Computed values

Within rev-vdW-DF2, an ordered monolayer of the alcohol C12H26O (R-OH → RO* + H*, R = dodecyl, H* on a surface anion) on bare tetragonal SrTiO3(001), TiO2-ended (4.95 molecules/nm², 3 per cell) (remark: protons moved, so the layer isn't quite the equation's product) is found to have a number of gauche bonds in the tails of 0 per cell, a mean number of bonds to the surface of 1 per molecule and a mean bond length from the molecule's O to the surface's Ti of 1.97 Å.

A zinc–iron defect pair (Zn_Ga–Fe_Ga) in β-Ga₂O₃ (C2/m, monoclinic) (most stable geometry for each charge state) was studied in hybrid DFT (HSE06) (remark: the spin is unsure; not checked against measurements), where its relaxation volume (charge +1, Fermi level at the valence band top) equals -0.9 Å³ and its relaxation volume (charge +1, Fermi level at the conduction band bottom) equals 6.5 Å³.

Within r2SCAN-D4/SMD//B3LYP-D4 with no outer waters, the formation of [Co(NO₃)₂(H₂O)₄]⁺ from [Co(NO₃)(H₂O)₅]²⁺ and NO₃⁻ with release of H₂O in aqueous solution (ligand, in any protonation state: nitrate) (remark: the same calculation in ωB97M-V/SMD missed its lab check; the method's mean absolute error on like measurements is 10.1 log units) is found to have a log10 of the binding constant at 25 °C of 5.6.

An O atom (bonded to 1 In and 3 Zn; 3.07 Å from the defect) at an O vacancy holding one H (charge +1; as H on metal; the missing O was bonded to 4 Zn; nearest metals Zn at 1.9 Å, Zn at 2.0 Å, Zn at 2.2 Å, Zn at 2.3 Å and Zn at 2.7 Å) in amorphous In-Zn mixed oxide with a molar In-to-Zn ratio of 1:5 was studied in HSE06 on r2SCAN geometries (remark: such values missed their lab check; a learned potential made the glass), where its quadrupole coupling C_Q of ¹⁷O equals 1.19 MHz.